Simulation summary

## NiSe in P-3m1, neutral Ni vacancy, 36-atom cell
HSE results
density of states within about 0.4 eV of the Fermi energy: 0.591 states/eV per atom

## Sc8 Se1 Si3 Te4 in R-3m, #166, neutral Sc vacancy (V_Sc) (next to 3 Si and 3 Te), cell size N_atoms = 32
HISS results
density of states within about 0.4 eV of the Fermi energy: 0.213 states/eV per atom

## Mo3 S3 Te5 V1 in P1, #1, Ta atom occupying a Mo lattice site (Ta_Mo) (site 1 of 3), sublattice concentration 1/6
r²SCAN+rVV10 results
density of states within about 0.4 eV of the Fermi energy: 0.440 states/eV per atom

## Co6 Sc1 Ti5 in Immm, #71
r²SCAN+rVV10 results
density of states within about 0.4 eV of the Fermi energy: 0.534 states/eV per atom
spin polarisation in the vicinity of the Fermi level: 61.12 %
highest spin moment of any atom: 1.365 Bohr magnetons

## B2 Fe6 Si1 in Immm, #71, Os atom occupying a Fe lattice site (Os_Fe) (10-fold site), sublattice concentration 1/24
HSEsol results
density of states within about 0.4 eV of the Fermi energy: 0.332 states/eV per atom
spin polarisation in the vicinity of the Fermi level: -26.19 %
total spin magnetic moment of the cell: 61.74 Bohr magnetons
highest spin moment of any atom: 2.964 Bohr magnetons

## Ge1 Ti2 in I4/mmm, #139, Pb atom occupying a Ge lattice site (Pb_Ge), sublattice concentration 1/10
r²SCAN+SOC results
density of states within about 0.4 eV of the Fermi energy: 0.940 states/eV per atom

## Ba4In2O in I41/amd, Bi substituting for In, 1 in 8
r²SCAN results
density of states within about 0.4 eV of the Fermi energy: 0.371 states/eV per atom

## Ag4 Al7 Ca3 in P-1, #2
v2-sregTM results
density of states within about 0.4 eV of the Fermi energy: 0.382 states/eV per atom